compound; symmetry; case; theory; remark; DOS near E_F (about ±0.2 eV) [states/eV per atom]
La3As2Bi; P-3m1; on the lattice of Y3As2Bi; GGA-PBEsol; -; 0.271
HfZr2TiN4; #65; -; HSE; -; 0.273
Sc4PAsBi2; P2/m; -; MS-B86bl; -; 0.243
Ga2Al2N3P; #156; uniaxially strained by +0.8% along [1-100]; HISS; -; 0.013
TaSi3CGe3; #160; -; r²SCAN; -; 0.373
SrAl4; #139; -; AM05; doubtful; 0.404
CuPSe; #31; -; HSE; -; 0.282
LaOsSi3; #107; -; GGA-PBEsol; -; 0.366